a-InGaZnO4 (low density, 5.53 g/cc), O atom (bonded to 1 In, 1 Ga and 1 Zn at 1.89 to 2.10 Å), undefected host, quenched structure no. 2 by HSE06 on r²SCAN geometries (remark: such values missed their lab check; a learned potential made the glass; the sign means little, as η is near 1) → ¹⁷O C_Q 3.93 MHz